Simulation summary

r2SCAN+rVV10 with HSE06 band edges gives ordered Mg<sub>0.5</sub>Hg<sub>0.5</sub>Se in P3m1 a p type limit above valence band of -0.10 eV and a n type limit below conduction band of -0.50 eV. r2SCAN with HSE06 band edges gives InBa<sub>2</sub>O<sub>3</sub>F in P4/nmm a p type limit above valence band of 0.49 eV and a n type limit below conduction band of 1.20 eV.